Calculated properties

polar orthorhombic (Pca21) ZrO2 with Fe on 6.25% of the cation sites and compensating vacancies on 1.56% of the O sites, zero external stress, single Zr30Fe2O63 SQS cell, lowest-lying free (unconstrained) switching path found, 32-f.u. cell by DFT-LDA (remark: not checked against measurements) -> energy barrier to polarisation reversal, ΔEb 29.1 meV per formula unit
polar orthorhombic (Pca21) Hf0.5Zr0.5O2 with Ca on 3.12% of the cation sites and compensating vacancies on 1.56% of the O sites, (001) epitaxial film, -1% biaxial strain, alloy modeled by one Zr16Hf15CaO63 SQS, polarization reversal of 32 formula units along the lowest path found without constraints by r2SCAN+rVV10 (remark: not checked against measurements) -> energy barrier to polarisation reversal, ΔEb 33.2 meV per formula unit
Y,Ge-codoped polar orthorhombic (Pca2_1) Hf0.5Zr0.5O2 with Y on 6.25% and Ge on 3.12% of the cation sites and compensating vacancies on 1.56% of the O sites, fully relaxed, one Zr15Hf14Y2GeO63 SQS, uniform switching through the tetragonal P4_2/nmc structure by DFT-LDA (remark: not checked against measurements) -> energy barrier to polarisation reversal, ΔEb 38.2 meV per formula unit, energy difference between the reversed and initial states at fixed dopant positions 24.5 meV per formula unit, spontaneous polarization Ps (half the switched charge along c) 48.2 μC cm⁻²
polar orthorhombic (Pca21) HfO2 with Sn on 6.25% of the cation sites and uncompensated vacancies on 3.12% of the O sites, stress-free, one quasi-random Hf30Sn2O62 cell, uniform polarization reversal with the polar and spacer layers swapping roles by GGA-PBEsol (remark: not checked against measurements; another path to the same state is lower) -> energy barrier to polarisation reversal, ΔEb 90.6 meV per formula unit
polar orthorhombic (Pca21) HfO2 with Be on 3.12% of the cation sites and compensating vacancies on 1.56% of the O sites, zero external stress, one special quasi-random Hf31BeO63 cell, domain-wall-free switching with interchange of the spacer and polar layers by DFT-LDA (remark: not checked against measurements; another path to the same state is lower) -> energy barrier to polarisation reversal, ΔEb 132.6 meV per formula unit
wurtzite-type AlN with calcium substituted on 25% and tantalum on 12.5% of the cation sites, σ = 0, Al30Ca12Ta6N48 SQS (one configuration), homogeneous P reversal, wurtzite → h-BN-like → inverted wurtzite by HSE06 on r2SCAN+rVV10 geometries (remark: not checked against measurements) -> energy barrier to polarisation reversal, ΔEb 166.3 meV per formula unit
wz-GaN with a cation-site Sc concentration of 25%, film orientation (0001), biaxial strain -2%, one Ga36Sc12N48 SQS, switching path: uniform, via layered hexagonal by r2SCAN+rVV10 (remark: not checked against measurements) -> energy barrier to polarisation reversal, ΔEb 508.1 meV per formula unit, energy difference between the reversed and initial states at fixed dopant positions 1.7 meV per formula unit
wz-Al0.75Sc0.25N with a cation-site Ga concentration of 8.33%, (0001) epitaxial film, +1% biaxial strain, alloy modeled by one Al32Sc12Ga4N48 SQS, polarization reversal of 48 formula units along the lowest path found without constraints by r²SCAN (remark: not checked against measurements) -> energy barrier to polarisation reversal, ΔEb 68.9 meV per formula unit
polar orthorhombic (Pca21) Hf0.5Zr0.5O2 with La on 6.25% of the cation sites and compensating vacancies on 1.56% of the O sites, (111) epitaxial film, biaxial strain of -3%, alloy modelled by one Hf15Zr15La2O63 SQS, spatially uniform switching where the spacer layers turn polar and the polar layers turn into spacers by HSE06 on r2SCAN+rVV10 geometries (remark: not checked against measurements) -> energy barrier to polarisation reversal, ΔEb 34.7 meV per formula unit
La/Ta co-substituted Pca2₁ ZrO2 (La on 12.5% of cation sites, Ta on 12.5% of cation sites), fully relaxed, one Zr24La4Ta4O64 SQS, uniform switching through the tetragonal P4_2/nmc structure by GGA-PBEsol (remark: not checked against measurements; the polar phase is strongly distorted) -> energy barrier to polarisation reversal, ΔEb 13.1 meV per formula unit, energy difference between the reversed and initial states at fixed dopant positions -2.8 meV per formula unit, spontaneous polarization Ps (half the switched charge along c) 38.3 μC cm⁻²
wurtzite ZnO with Mg on 16.7% of the cation sites, (0001) film at +3% biaxial strain, one quasi-random Zn40Mg8O48 cell, uniform polarization reversal through the layered hexagonal structure by r2SCAN+rVV10 (remark: not checked against measurements) -> energy barrier to polarisation reversal, ΔEb 82.6 meV per formula unit, energy difference between the reversed and initial states at fixed dopant positions -0.1 meV per formula unit
ferroelectric Pca21-phase HfO2 with uncompensated V_O (1.56% of O sites), polarization flipped uniformly in a stress-free Hf32O63 cell, Pbcm route with oxygen moving to the other side of the cation planes by r²SCAN (remark: not checked against measurements) -> energy barrier to polarisation reversal, ΔEb 174.0 meV per formula unit, energy difference between the reversed and initial states at fixed dopant positions 0.0 meV per formula unit, spontaneous polarization Ps (half the switched charge along c) 68.8 μC cm⁻²